First-principles data

compound & symmetry & theory & result \\
\hline
C26H18Br4CuN4O2 & P-1 & r2SCAN+rVV10 & electron density of states mass 10 m_e; effective density of conduction states at 300 K 8.1e+20 per cm³; distance to the next conduction band of its spin 1.78 eV; distance to the conduction bottom of the other spin 1.79 eV; hole mass 3.7 m_e; hole density of states mass 4.4 m_e \\
Ba3CrPu2O9 & P-3m1 & r²SCAN & electron density of states mass 7.4 m_e; effective density of conduction states at 300 K 5.1e+20 per cm³; distance to the next conduction band of its spin 0.02 eV; distance to the conduction bottom of the other spin 1.09 eV; hole mass 11 m_e; hole density of states mass 7.9 m_e \\
MgMn4Ta4Nb4O24 & P1 & r2SCAN+U & electron density of states mass 3.7 m_e; effective density of conduction states at 300 K 1.8e+20 per cm³; distance to the next conduction band of its spin 0.08 eV; hole mass 12 m_e; hole density of states mass 7.9 m_e; effective density of valence states at 300 K 5.6e+20 per cm³ \\
LiPuSn2Se4 & P2/m & r2SCAN+rVV10 & electron density of states mass 5.0 m_e; effective density of conduction states at 300 K 2.8e+20 per cm³; distance to the next conduction band of its spin 0.00 eV; hole mass 0.46 m_e; hole density of states mass 0.58 m_e; effective density of valence states at 300 K 1.1e+19 per cm³ \\
Cs5Nb2S4Br9 & Immm & r2SCAN+rVV10 & electron density of states mass 7.6 m_e; effective density of conduction states at 300 K 5.3e+20 per cm³; distance to the next conduction band 0.06 eV; hole mass 3.2 m_e; hole density of states mass 7.3 m_e; effective density of valence states at 300 K 4.9e+20 per cm³ \\
Ca2MgO3 & Immm & r²SCAN & electron density of states mass 0.74 m_e; effective density of conduction states at 300 K 1.6e+19 per cm³; distance to the next conduction band 1.67 eV; hole mass 1.6 m_e; hole density of states mass 2.2 m_e; effective density of valence states at 300 K 7.9e+19 per cm³ \\
CrTiSnO6 & P42nm & r2SCAN+U & electron density of states mass 5.2 m_e; effective density of conduction states at 300 K 3e+20 per cm³; distance to the next conduction band of its spin 0.00 eV; distance to the conduction bottom of the other spin 1.69 eV; hole mass 2.8 m_e; hole density of states mass 2.4 m_e \\
Mg2ZrTiN4 & P2/m & r²SCAN & electron density of states mass 0.74 m_e; effective density of conduction states at 300 K 1.6e+19 per cm³; distance to the next conduction band 0.06 eV; hole mass 0.60 m_e; hole density of states mass 0.85 m_e; effective density of valence states at 300 K 2e+19 per cm³ \\
LaBiS3 & P21/m & r2SCAN+rVV10 & electron density of states mass 1.3 m_e; effective density of conduction states at 300 K 3.8e+19 per cm³; distance to the next conduction band 0.03 eV; hole mass 3.9 m_e; hole density of states mass 2.7 m_e; effective density of valence states at 300 K 1.1e+20 per cm³ \\
CaCuGe2O6 & C2/c & r²SCAN & electron density of states mass 4.8 m_e; effective density of conduction states at 300 K 2.6e+20 per cm³; distance to the next conduction band of its spin 0.00 eV; distance to the conduction bottom of the other spin 1.80 eV; hole mass 6.4 m_e; hole density of states mass 4.1 m_e \\
LiCuTe & P4/nmm & r²SCAN & electron density of states mass 0.90 m_e; effective density of conduction states at 300 K 2.2e+19 per cm³; distance to the next conduction band 0.00 eV; hole mass 0.40 m_e; hole density of states mass 1.7 m_e; effective density of valence states at 300 K 5.3e+19 per cm³ \\
C10H22N2O & C2/c & r2SCAN+rVV10 & electron density of states mass 0.73 m_e; effective density of conduction states at 300 K 1.6e+19 per cm³; distance to the next conduction band 0.30 eV; hole mass 7.4 m_e; hole density of states mass 8.7 m_e; effective density of valence states at 300 K 6.4e+20 per cm³ \\